At the harmonic transition-state theory on RPBE//rev-vdW-DF2 level, the reaction Ru(EtCp)2* + O* → Ru(cyclo[C(CHCH3)CHCHCHCH])(EtCp)* + OH* on Ru(10-11) (remark: a lower path, on which other bonds change too, may exist; the barrier may be too low, as DFT didn't follow the whole path) shows a log₁₀(k1/s⁻¹), forward step, per site with θ = 1 for each adsorbed reactant, T = 200 °C of -4.2, a log₁₀(k1/s⁻¹), forward step, per site with θ = 1 for each adsorbed reactant, T = 300 °C of -1.2, a log₁₀(k1/s⁻¹), forward step, per site with θ = 1 for each adsorbed reactant, T = 400 °C of 1.0 and a log10 of the reverse rate coefficient in s⁻¹ per surface site at 300 °C, for unit coverages of the reacting species of -9.6.
According to harmonic transition-state theory on optB88-vdW//rev-vdW-DF2, the reaction CH3NH* → CH3* + NH* on Rh(111) (remark: the same calculation in rev-vdW-DF2 missed its lab check on barriers) has a decadic logarithm of the forward rate coefficient in s⁻¹ at 200 °C of -1.8, a decadic logarithm of the forward rate coefficient in s⁻¹ at 300 °C of 0.8, a decadic logarithm of the forward rate coefficient in s⁻¹ at 400 °C of 2.7 and a log10 of the reverse rate coefficient in s⁻¹ per surface site at 300 °C, for unit coverages of the reacting species of -1.5.
According to harmonic transition-state theory on RPBE//rev-vdW-DF2, the reaction BF* → B* + F* on Mo(110) precovered with 23.2 B per nm² (1.12 nm² cell) (remark: the barrier may be too high, as the path starts above the reactants' lowest state) has a decadic logarithm of the forward rate coefficient in s⁻¹ at 200 °C of -3.2, a decadic logarithm of the forward rate coefficient in s⁻¹ at 300 °C of -0.5, a decadic logarithm of the forward rate coefficient in s⁻¹ at 400 °C of 1.5 and a log10 of the reverse rate coefficient in s⁻¹ per surface site at 300 °C, for unit coverages of the reacting species of 0.2.